compound & case & functional & result \\
\hline
an intermediate of the gas-phase silylation Cu(dmap)2 + SiHCl3 → Cu(SiCl3)(dmap) + Hdmap & doublet, whose only reacting bonds are the old Cu-O and the new H-O; Hdmap: 1-dimethylamino-2-propanol, dmap: 1-dimethylamino-2-propoxide & ωB97X-D3(BJ) & length of the Cu–N bond that is cleaved in the reaction 2.05 angstrom; Mayer bond order of the Cu–N bond broken in the reaction 0.83; length of the H–Si bond that is cleaved in the reaction 2.16 angstrom; Mayer bond order of the H–Si bond broken in the reaction 0.33; Cu-Si bond distance (bond that forms during the reaction) 3.61 angstrom; Cu-Si MBO (bond formed on reaction) 0.04 \\
product complex of the gas-phase ligand exchange Cu(iPr-amd) + AlI3 → CuI + Al(iPr-amd)I2 & singlet; iPr-amd: N,N'-diisopropylacetamidinate & ωB97X-D3(BJ) & length of the Cu–N bond that is cleaved in the reaction 2.84 angstrom; Mayer bond order of the Cu–N bond broken in the reaction 0.00; length of the Al–I bond that is cleaved in the reaction 4.96 angstrom; Mayer bond order of the Al–I bond broken in the reaction 0.00; Cu-I bond distance (bond that forms during the reaction) 2.41 angstrom; Cu-I MBO (bond formed on reaction) 0.95 \\